Computed values

| formula | space group | case | functional | remark | result |
|---|---|---|---|---|---|
| diffusion of the interstitial N along the coincidence interface of Si-terminated NiSi2(111) with Si-terminated 3C-SiC(111) | - | 9:13 surface unit cells, twist angle 13.9°, in-plane strain in SiC of 2.9% and 2.9% | RPBE | the same calculation in r2SCAN missed its lab check; an idealized interface | E_m along [-101] 1.70 eV; E_m along [1-21] 1.70 eV; lowest activation energy for migration along the boundary minus that in the bulk 1.37 eV; migration barrier in the easiest direction minus the bulk's, plus the segregation energy -0.46 eV |
| tetragonal rutile SnO2 | - | Sn-site Hg, energetically preferred configuration in each charge state | hybrid DFT (HSE06) | not checked against measurements | (0/-) level relative to the valence band maximum 1.61 eV; shift per unit pressure of the (0/-1) defect level measured from the valence band edge, E_T − E_V 20 meV/GPa; shift per unit pressure of the (0/-1) trap depth measured from the conduction band edge, E_C − E_T 35 meV/GPa |
| MgO | Fm-3m, cubic | Mg-site Ni, charge +1, spin 1/2, about D4h symmetry, nucleus: Ni with 6 O at 1.94 to 2.13 Å, part of the defect and with the most spin | r2SCAN on HSE06 geometries | transition-metal guests' couplings missed their lab check; much of the isotropic part may be the PAW potential's error; the orbital term is left out, and may be large | isotropic ⁶¹Ni hyperfine interaction 44.5 MHz |
| polar orthorhombic (Pca21) HfO2 with Eu on 6.25% of the cation sites and compensating vacancies on 1.56% of the O sites | - | stress-free, one quasi-random Hf30Eu2O63 cell, uniform polarization reversal with the polar and spacer layers swapping roles | DFT (r2SCAN) | not checked against measurements; another path to the same state is lower | polarisation switching barrier 65.7 meV per formula unit |
| cubic BN (F-43m) with C on 6.25% of the N sites (5.3×10²¹ cm⁻³) | - | periodic array of neutral dopants, at the undoped r2SCAN lattice, no spin-orbit coupling | TASK on r2SCAN geometries | not checked against measurements | number of free holes per dopant atom 1 |
| Sn monomer at a close-packed step on Ta(110) | - | - | DFT (PBEsol) | the same calculation in r2SCAN+rVV10 missed its lab check on metal adatoms | atomic adsorption energy at the ascending step edge, relative to the free atom (negative if bound) -5.324 eV |
| Si(110), with one H on each top Si atom | - | ordered monolayer of the alkyne C10H18 (Si-H* + R-C≡CH → Si-CH=CHR*, R = octyl) | optB88-vdW on rev-vdW-DF2 geometries | not checked against measurements; a small difference, which magnifies errors | incremental reaction energy per added molecule (3.19 → 4.79 nm⁻², negative if exothermic) -2.8 eV |
| amorphous InGaZnO4 | - | reaction In-O + HBr → In-Br + H-O of one molecule with one In-O bond, at one 2.09 Å bond picked for a low transition state, with the attacked In bonded to 5 O, and the leaving O to 1 Zn and 2 In at angles of 93° and 132° to the bond | PBE0-D3(BJ) on r2SCAN+rVV10 geometries | a learned potential made the glass; the molecule falls apart with no barrier | computed supercell band gap at Γ in the product state 3.05 eV |
| hydrogenated amorphous silicon, with 10% H (modelled as H12Si108) | - | reaction Si-Si + HCl → Si-Cl + H-Si of one molecule with one Si-Si bond, at one 2.29 Å bond picked as typical, with the attacked Si bonded to 1 H and 3 Si, and the leaving Si to 4 Si at angles of 103°, 113° and 123° to the bond | r2SCAN+rVV10 | a learned potential made the glass | computed band gap at Γ of the host cell before the molecule is added 1.17 eV; computed supercell band gap at Γ with the unreacted molecule nearby 1.13 eV |
| monoclinic Ga2O3 | - | Ga-site W, charge +1, spin 1, on the Ga site with 6 O at a mean 2.00 Å, about C1 symmetry, nucleus: W with 6 O at 1.95 to 2.11 Å, part of the defect and with the most spin | hybrid DFT (HSE06) | transition-metal guests' couplings missed their lab check; much of the isotropic part may be the PAW potential's error; the PAW potential made test molecules' isotropic parts too large; the orbital term is left out, and may be large; the isotropic part lacks core polarization; in a test radical the isotropic part was over 25% off the all-electron value | tungsten-183 principal hyperfine parameter of least magnitude -118 MHz; ¹⁸³W hyperfine tensor principal value of intermediate magnitude -168 MHz; A(¹⁸³W) principal value (largest in magnitude) -170 MHz |
| Zn2SnO4 (P4122) with 25% of the Sn sites occupied by Hf (3.1×10²¹ cm⁻³) | - | periodic arrangement of neutral dopant atoms, cell size and shape as in the undoped r2SCAN bulk | DFT (r2SCAN) | not checked against measurements | average relative change in lattice parameter for an unconstrained cell 0.049 %; c-axis lattice strain upon cell relaxation -0.067 %; lattice strain perpendicular to the c axis upon cell relaxation 0.106 %; ratio of linear lattice strain to dopant concentration, ε/N 0.16 Å^3; computed change in E_g due only to the lattice strain from the dopants -0.002 eV |
| Sn GB diffusion in fcc Rh (along the Σ3(112)[1-10] STGB) | - | - | DFT (PBEsol) | the same calculation in r2SCAN missed its lab check | E_m of the substitutional Sn–Rh vacancy pair along [1-10] 1.40 eV; E_m of the substitutional Sn–Rh vacancy pair along [11-1] 1.66 eV; E_m(Sn_i) along [1-10], interstitial or interstitialcy 0.90 eV; E_m(Sn_i) along [11-1], interstitial or interstitialcy 1.05 eV |
| bimolecular gas-phase exchange TiHBr3 + BH3 → TiH2Br2 + BH2Br | - | - | collision-limit rate theory on PBE0-D3(BJ)//ωB97X-D3(BJ) | not checked against measurements; no saddle was found, and the real rate may be far lower; the pair may be trapped as a complex | log10 of an upper limit on the rate constant (cm³ molecule⁻¹ s⁻¹) at 100 °C in the high-pressure limit -23.4; log10 of an upper limit on the rate constant (cm³ molecule⁻¹ s⁻¹) at 200 °C in the high-pressure limit -20.1; log10 of an upper limit on the rate constant (cm³ molecule⁻¹ s⁻¹) at 300 °C in the high-pressure limit -17.9; log10 of an upper limit on the rate constant (cm³ molecule⁻¹ s⁻¹) at 400 °C in the high-pressure limit -16.4 |
| Ge–Ge bond scission by HF2⁻ in water for the germanium model cluster Ge(GeH3)(OH)2–GeH3 | - | extra explicit waters: 4, etchant: 1 M, mechanism: associative | LC-ωPBE-D3(BJ)/SMD//B3LYP-D4 | this method missed its lab check | relative Gibbs energy of the pre-reactive complex (25 °C, separated reactants as zero) 19.5 kJ/mol; Gibbs energy of activation Δ‡G for TS1 measured from the isolated reactants (formation of the Ge-F bond, 25 °C) 64.1 kJ/mol; ΔG of the first intermediate (adduct) vs. separated reactants at 25 °C 38.8 kJ/mol; G_rel(TS2) for Ge-Ge scission and H transfer (T = 25 °C, isolated reactants = 0) 128.1 kJ/mol; Gibbs free energy of the second intermediate (bond cleaved, new group on the central atom) relative to the separated reactants at 25 °C 126.1 kJ/mol; TS3 free energy referenced to the free reactants (H transfer, 25 °C) 128.7 kJ/mol |
| a Si vacancy with added 2 H near the interface of Si2N2O on Si(001) | - | 3.5 Å into the Si from interface 1 | HISS | one site in one model; not checked against measurements | binding energy against dissociation into 2 free H atoms (positive = bound), with charge -2 conserved 6.53 eV |
| amorphous oxide with a metal composition of In:Ga:Zn = 2:1:2 | - | O atom (bonded to 1 In and 2 Ga; 3.10 Å from the defect) at an O vacancy (charge 0; the missing O was bonded to 2 Ga and 1 Zn; nearest metals Ga at 1.3 Å, Zn at 1.9 Å, Ga at 2.7 Å, Zn at 2.8 Å and In at 3.4 Å) | DFT (r2SCAN) | not checked against measurements; a learned potential made the glass; includes a lasting rearrangement of the glass; with the core hole its sign may differ | initial-state contribution to the O 1s binding energy shift from the average over O atoms in the defect-free film 0.09 eV; defect-induced initial-state shift in the O 1s binding energy of the same atom -0.15 eV |
| Ni3Si | Pm-3m, cubic | L1₂, (111) plane, [11-2] shear direction, other stresses zero | RPBE | - | τ_true(γ = 1.4%) 1.17 GPa; τ_true(γ = 3.5%) 2.77 GPa |
| the gas-phase protolysis Sn(CH3)4 + PH3 → Sn(CH3)3(PH2) + CH4 | - | - | PBE0-D3(BJ)//ωB97X-D3(BJ) | - | H(products) − H(reactants) at 298 K -64.2 kJ/mol |
| Be-doped wurtzite ZnO with Be on 8.33% of cation sites | - | (0001) film, -1% biaxial strain, Zn44Be4O48 SQS cell, homogeneous polarization switching via the h-BN-like structure | DFT (PBEsol) | not checked against measurements | polarisation switching barrier 278.8 meV per formula unit; E_reversed − E_initial (dopants fixed in place) 0.0 meV per formula unit; spontaneous polarization P_s (half the switched charge along c) 92.3 μC/cm² |
| regular Si-Si bond with added H and F near the interface of SiO2 on Si0.75Ge0.25(001) strained to Si | - | within Si0.75Ge0.25, 1.6 Å from interface no. 1 | hybrid DFT (HSE06) | one site in one model; shallow levels aren't counted; its depth differs with its charge | thermodynamically stable charge state for all Fermi levels in the Si0.75Ge0.25 gap 0.00 e |
| In-doped Si (Fd-3m, 3.9×10²⁰ cm⁻³, 0.781 at.% substitutional In) | - | periodically doped with neutral impurities, r2SCAN cell parameters from before doping, excluding SOC | TASK on r2SCAN geometries | not checked against measurements | change in energy with doping of the lowest level arising from valence band edge splitting -0.427 eV; share of the valence-band-edge spectral weight in the lowest split level 18 %; doping-induced shift of the second-lowest VBM-derived level 0.150 eV; Bloch spectral weight of the second level of the split VBM in order of increasing energy 81 % |
| interstitially incorporated O close to where the SiO2 film meets the Si(001) substrate in model 2 | - | 5.7 Å into amorphous SiO2 from interface 2, bonded to 1 O + 1 Si at charge 0 and to 2 Si at charge -2 | hybrid DFT (HSE06) | one site in one model; a metastable level; this method missed its lab check | (0/-1) charge transition level above the Si VBM 0.99 eV; trap level depth E_c − E_t for the 0/-1 transition, relative to E_c of silicon 0.14 eV; ε(0/-1) − E_VBM, a-SiO2 4.72 eV; (0/-1) charge transition level below the CBM of amorphous SiO2 2.76 eV; (-1/-2) charge transition level above the Si VBM 0.39 eV; trap level depth E_c − E_t for the -1/-2 transition, relative to E_c of silicon 0.74 eV |
| amorphous In-Ga-Zn oxide (In:Ga:Zn = 1:3:6) | - | O atom (bonded to 1 In and 3 Zn; 3.39 Å from the defect) at an O vacancy holding one H (charge +1; as H on metal; the missing O was bonded to 1 Ga and 3 Zn; nearest metals Ga at 1.7 Å, Zn at 2.0 Å, Zn at 2.1 Å, Zn at 2.6 Å and Zn at 3.4 Å) | HSE06 on r2SCAN geometries | such values missed their lab check; a learned potential made the glass | C_Q (e²qQ/h) of ¹⁷O 1.01 MHz |
| non-crystalline Ga-Zn oxide of metal composition Ga:Zn = 1:5 | - | O atom (bonded to 4 Zn; 2.67 Å from the defect) at an O vacancy (charge +2; the missing O was bonded to 4 Zn; nearest metals Zn at 2.1 Å, Zn at 2.4 Å, Zn at 2.5 Å, Zn at 2.5 Å and Zn at 3.0 Å) | DFT (r2SCAN) | not checked against measurements; a learned potential made the glass; without the cell's charged background, about 0.2 eV higher per unit of positive charge; with the core hole its sign may differ | initial-state contribution to the O 1s binding energy shift from the average over O atoms in the defect-free film 0.84 eV; defect-induced initial-state shift in the O 1s binding energy of the same atom 0.73 eV |
| isolated H adatom on the bare AlN(10-10) surface | - | - | DFT (PBEsol) | not checked against measurements | adatom adsorption energy, E_ads = E(slab+atom) − E(slab) − E(atom) -2.533 eV |
| Al_Ge point defect in unsupported puckered 2D GeS | - | - | r2SCAN+rVV10 | such values missed their lab check | (+/0) level relative to the valence band maximum 0.64 eV; (+/0) level's depth below the conduction band minimum 1.34 eV; vacuum-aligned ε(+1/0) -4.70 eV; (0/-) level relative to the valence band maximum 1.49 eV; (0/-) level's depth below the conduction band minimum 0.49 eV; vacuum-aligned ε(0/-1) -3.85 eV |
| bare Cu2O(111) surface | - | Cl atom (bonded to 2 Cu of the surface; one of 2 alike) of reacted Si2Cl6 (split into Cl4Si2 (on Cu and O) and 2 × Cl (on Cu)), surface coverage 0.81 nm⁻² | PBEsol ΔSCF on r2SCAN+rVV10 geometries | not checked against measurements; another termination may be more stable; the surface is metastable, as it has a lower form; other products may be lower | Cl 2p3/2 binding energy shift relative to Cl bonded to Si in gas-phase Si2Cl6 -3.26 eV |
| Ge dangling bond backed by two Si and one Ge near the interface of SiO2 on relaxed Si0.5Ge0.5(001) | - | 0.9 Å into the Si0.5Ge0.5 from interface 1, total charge -1, reaction: Ge-H + H in a bond of the channel → bare Ge + H2 | DFT (r2SCAN) | one path at one site in one model; the bonds that change differ from those named; only H's modes are counted; the same calculation in HSE06 missed its lab check | zero-point energy of the transition state minus that of the reactant state, with hydrogen -0.054 eV; change in forward barrier height due to zero-point energy, deuterated -0.039 eV; ΔZPE‡_rev (H) -0.046 eV; ΔZPE‡_rev (D) -0.032 eV; ZPE correction to the reaction energy (H) -0.009 eV; reaction-energy shift from zero-point motion for ²H -0.006 eV |
| nitrogen on the oxygen site near the interface of a-HfO2 on a-InGaZn4O7 | - | 5.5 Å deep in the a-HfO2 layer measured from interface 2, bonded to 4 Hf | DFT (r2SCAN) | one site in one model; includes a wider rearrangement of the stack; not converged with the cell's size; the same calculation in HSE06 missed its lab check | Hubbard U of the defect level, U_eff, with q = +4 as the middle charge state 0.07 eV; Hubbard U of the defect level, U_eff, with q = +3 as the middle charge state 0.00 eV; Hubbard U of the defect level, U_eff, with q = +2 as the middle charge state 0.14 eV; Hubbard U of the defect level, U_eff, with q = +1 as the middle charge state 0.03 eV; Hubbard U of the defect level, U_eff, with q = 0 as the middle charge state -0.84 eV |
| CoAl | Pm-3m, cubic | helium trapped by the aluminum vacancy, He coordinated by 8 Co and 6 Al | r2SCAN+rVV10 on rescaled r2SCAN geometries | not checked against measurements; run without spin, though r2SCAN would give the crystal moments | E_b of interstitial He to the vacancy (no ZPE, E_b > 0 for attraction) 3.86 eV; zero-point-corrected vacancy binding energy E_bind of interstitial He (ZPE from r2SCAN, positive when binding is favorable) 3.87 eV |
| reaction Ti(N(CH3)2)2(NH3)(Cp)* → Ti(N(CH3)2)(NH3)(Cp)* + N(CH3)2* on N/Ti-terminated TiN(100) | - | - | r2SCAN+rVV10//rev-vdW-DF2 | the same calculation in rev-vdW-DF2 missed its lab check; the barrier may be too low, as DFT didn't follow the whole path | activation energy from the adsorbed reactant 0.38 eV |
| RhAl | Pm-3m | Cr on Al's site | PBEsol on r2SCAN geometries | not checked against measurements | dissolution energy of Cr with elemental bulk Cr and Al as reference states 2.25 eV |